{"formula": "clean Pt(111) surface", "case": "F atom (in F5W; bonded to W; F-W 1.87 Å) of the adsorbed product of the step WF6 → WF5* + F*, at a coverage of 0.94/nm²", "xc": "PBEsol ΔSCF on r²SCAN+rVV10 geometries", "remark": "not checked against measurements; the program warned about the relaxation's electronic state; the product may have lower forms; a charge-transfer final state, so the main line may lie higher", "F 1s binding energy shift relative to F bonded to W in gas-phase WF6 (work function of the adsorbate-free surface added) [eV]": -3.89}
{"formula": "rutile GeO2", "sg": "P4_2/mnm", "case": "pair made of a Si dopant on a Ge site and a F dopant on an O site, charge +1, atom: F with 2 Ge at 2.01 Å, 1 Si at 2.10 Å and 5 O at 2.42 to 2.58 Å, part of the defect", "xc": "r²SCAN ΔSCF", "remark": "such values missed their lab check, which had only other elements", "F 1s core-level binding energy shift relative to substitutional F on the O site in charge state +1 [eV]": -0.17, "initial-state component of the F 1s XPS chemical shift, referenced to fluorine substituting for oxygen in the +1 charge state [eV]": -0.18, "final-state contribution to the F 1s core-level shift relative to F on the O site in charge state +1 [eV]": 0.01}
{"formula": "pristine In0.5Ga0.5As(110)", "case": "F atom (bonded to In of the surface) of reacted SF6 (split into F3S (with no bond to the surface), F (on In), F (on As) and F (on Ga)), at a coverage of 0.69/nm²", "xc": "PBEsol ΔSCF on r²SCAN+rVV10 geometries", "remark": "not checked against measurements; the alloy is an ordered stand-in; other products may be lower", "chemical shift ΔEb of the fluorine 1s binding energy relative to fluorine bonded to sulfur in SF6 vapour [eV]": -5.63}
{"formula": "gaseous fluorine (F2)", "case": "F atom (bonded to F; one of 2 alike), isolated gas-phase molecule", "xc": "CCSD(T) with a fixed core hole on r²SCAN+rVV10 geometries", "chemical shift ΔEb of the fluorine 1s binding energy relative to fluorine bonded to hydrogen in HF vapour [eV]": 2.47}
{"formula": "bare monoclinic HfO2(001)", "case": "F atom (in F4Mo; bonded to Mo, and to Hf of the surface) of reacted MoF6 (split into F4Mo (on Hf and O) and 2 × F (on Hf)), coverage 0.95 per nm²", "xc": "r²SCAN ΔSCF on r²SCAN+rVV10 geometries", "remark": "not checked against measurements; the surface is metastable, as it has a lower form; other products may be lower", "chemical shift ΔEb of the fluorine 1s binding energy relative to fluorine bonded to molybdenum in MoF6 vapour [eV]": -1.74, "initial-state contribution to the F 1s core-level shift relative to F bonded to Mo in gas-phase MoF6 [eV]": -0.65, "final-state contribution to the F 1s core-level shift relative to F bonded to Mo in gas-phase MoF6 [eV]": -1.09}
{"formula": "clean anatase TiO2(101) surface", "case": "F atom (bonded to Xe, and to Ti of the surface) of intact adsorbed XeF2, at a coverage of 0.86/nm²", "xc": "HSE06 ΔSCF on r²SCAN+rVV10 geometries", "remark": "not checked against measurements; at best metastable, as a reacted form is lower; less sure, as electrons probably drifted into a level that the hole pulls down", "chemical shift ΔEb of the fluorine 1s binding energy relative to fluorine bonded to xenon in XeF2 vapour [eV]": -0.19}
{"formula": "bare (-111) surface of monoclinic ZrO2", "case": "F atom (in C4F4; bonded to C, and to Zr of the surface) of reacted hexafluorobutadiene (split into C4F4 (on O and Zr) and 2 × F (on Zr)), at a coverage of 0.75/nm²", "xc": "HSE06 ΔSCF on r²SCAN+rVV10 geometries", "remark": "not checked against measurements; other products may be lower", "F 1s core-level shift vs. gas-phase C4F6 (F bonded to C, F–C bond length 1.31 Å) [eV]": -3.22}
{"formula": "amorphous SiO2 with 4.1 OH per nm²", "case": "F atom (in a molecule with no bond to the surface; bonded to C; F-C 1.36 Å; one of 2 alike) of intact adsorbed hexafluorobutadiene, coverage 0.69 per nm²", "xc": "HSE06 ΔSCF on r²SCAN+rVV10 geometries", "remark": "not checked against measurements; one small patch, and a learned potential made the glass; the surface is metastable, as it has a lower form", "F 1s core-level shift vs. gas-phase C4F6 (F bonded to C, F–C bond length 1.35 Å) [eV]": -0.67}
{"formula": "bare (0001) β-Si3N4", "case": "F atom (bonded to C; F-C 1.30 Å; one of 2 alike) of intact adsorbed hexafluorobutadiene, at a coverage of 0.67/nm²", "xc": "HSE06 ΔSCF on r²SCAN+rVV10 geometries", "remark": "not checked against measurements; the surface is metastable, as it has a lower form; at best metastable, as a reacted form is lower; less sure, as electrons probably drifted into a level that the hole pulls down", "F 1s core-level shift vs. gas-phase C4F6 (F bonded to C, F–C bond length 1.31 Å) [eV]": 0.21}
{"formula": "pristine C54 TiSi2(001)", "case": "F atom (bonded to C, and to Ti of the surface) of intact adsorbed CH3F, at a coverage of 0.64/nm²", "xc": "RPBE ΔSCF on r²SCAN+rVV10 geometries", "remark": "not checked against measurements; the thin slab distorts; the surface is metastable, as it has a lower form", "F 1s binding energy shift relative to F bonded to C in gas-phase CH3F (work function of the adsorbate-free surface added) [eV]": -1.59}
{"formula": "(0001) face of ruthenium with 25% of its hcp hollows filled by oxygen in a 2×2 superstructure", "case": "F atom (in C4F5; bonded to C; F-C 1.31 Å) of reacted hexafluorobutadiene (split into F (on Ru) and C4F5 (on O and Ru)), at a coverage of 0.99/nm²", "xc": "r²SCAN ΔSCF on r²SCAN+rVV10 geometries", "remark": "not checked against measurements; other products may be lower", "EB(F 1s) plus adsorbate-free surface work function, minus EB of F bonded to C in gaseous C4F6 (F–C 1.31 Å) [eV]": -2.87, "initial-state part of the F 1s shift (relative to F bonded to C in gaseous C4F6, F-C 1.31 Å, after adding the adsorbate-free surface's work function) [eV]": -0.38, "final-state (screening) part of the F 1s shift (relative to F bonded to C in gaseous C4F6, F-C 1.31 Å, after adding the adsorbate-free surface's work function) [eV]": -2.49}
{"formula": "bare Mo(110)", "case": "F atom (bonded to C, and to Mo of the surface; one of 2 alike) of intact adsorbed CF3, coverage 0.89 per nm²", "xc": "PBEsol ΔSCF on r²SCAN+rVV10 geometries", "remark": "not checked against measurements", "F 1s binding energy shift relative to F bonded to H in gas-phase HF (work function of the adsorbate-free surface added) [eV]": -3.23}
{"formula": "CaF2", "sg": "Fm-3m", "case": "pair made of a F monovacancy and an Y dopant on a Ca site, charge 0, atom: F with 1 Y at 2.32 Å and 3 Ca at 2.40 to 2.41 Å, 2.3 Å from the defect", "xc": "PBEsol ΔSCF on r²SCAN geometries", "remark": "such values missed their lab check, which had only other elements", "ΔBE(F 1s) vs. defect-free bulk [eV]": 0.21}
{"formula": "uncovered, distorted (100) face of TaN in its cubic phase", "case": "F atom (in CF2; bonded to C; one of 2 alike) of reacted CF3 (split into CF2 (on Ta) and F (on Ta)), at a coverage of 0.65/nm²", "xc": "r²SCAN ΔSCF on r²SCAN+rVV10 geometries", "remark": "not checked against measurements; the thin slab distorts; the surface is metastable, as it has a lower form; the slab is probably too thin, so it may be 0.4 eV off; other products may be lower", "F 1s binding energy shift relative to F bonded to H in gas-phase HF (work function of the adsorbate-free surface added) [eV]": -5.61, "F 1s BE shift, initial-state part (adsorbate-free surface WF added, reference: F bonded to H in gas-phase HF) [eV]": -1.10, "electronic relaxation part of the work-function-corrected fluorine 1s XPS shift vs. F attached to H in HF vapour (Φ of the adsorbate-free surface added) [eV]": -4.51}
{"formula": "Si(100)-(2×1), with one H on each dimer atom", "case": "F atom (bonded to Ta; F-Ta 1.84 Å) of intact adsorbed TaF5, coverage 0.85 per nm²", "xc": "PBEsol ΔSCF on r²SCAN+rVV10 geometries", "remark": "not checked against measurements", "core-level F 1s binding-energy shift relative to F bonded to Ta in gaseous TaF5, a mean over 5 such atoms [eV]": -1.73}
{"formula": "hafnon (HfSiO4)", "case": "pair made of a Ti dopant on a Hf site and a F dopant on an O site, charge +1, atom: F with 1 Si at 1.66 Å and 1 Hf at 2.22 Å, part of the defect", "xc": "HSE06 ΔSCF on r²SCAN geometries", "remark": "such values missed their lab check, which had only other elements", "F 1s core-level binding energy shift relative to substitutional F on the O site in charge state +1 [eV]": -0.24}
{"formula": "uncovered (100) face of Si0.5Ge0.5, reconstructed into asymmetric dimers with primitive (2×2) periodicity", "case": "F atom (bonded to Si of the surface; F-surface Si 1.61 Å) of reacted ClF3 (split into Cl (on Ge) and 3 × F (on Si)), at a coverage of 0.82/nm²", "xc": "r²SCAN ΔSCF on r²SCAN+rVV10 geometries", "remark": "not checked against measurements; one random arrangement of the alloy; other products may be lower", "core-level F 1s binding-energy shift relative to F bonded to Cl in gaseous ClF3, a mean over 3 such atoms [eV]": -3.28, "initial-state F 1s core-level shift vs. F bonded to Cl in gas-phase ClF3, averaged over 3 such atoms [eV]": -1.74, "ΔBE_final(F 1s) vs. F bonded to Cl in gas-phase ClF3, averaged over 3 atoms of this kind [eV]": -1.54}
{"formula": "molybdenite (MoS2)", "sg": "P6_3/mmc", "case": "pair made of a Ti dopant on a Mo site and a F dopant on a S site, 2H polytype, at the measured lattice, charge -1, atom: F with 1 Ti at 2.17 Å, 2 Mo at 2.20 Å and 1 S at 2.77 Å, part of the defect", "xc": "PBEsol ΔSCF on r²SCAN geometries", "remark": "such values missed their lab check, which had only other elements", "F 1s core-level binding energy shift relative to substitutional F on the S site in charge state -1 [eV]": 1.55}
{"formula": "amorphous Al2O3 with 7.2 F per nm²", "case": "F atom (bonded to C; one of 2 alike) of intact adsorbed CF2, coverage 0.90 per nm²", "xc": "PBEsol ΔSCF on r²SCAN+rVV10 geometries", "remark": "not checked against measurements; one small patch, and a learned potential made the glass; the surface is metastable, as it has a lower form; at best metastable, as a reacted form is lower; less sure, as electrons probably drifted into a level that the hole pulls down", "chemical shift ΔEb of the fluorine 1s binding energy relative to fluorine bonded to carbon in CF2 vapour [eV]": 0.31}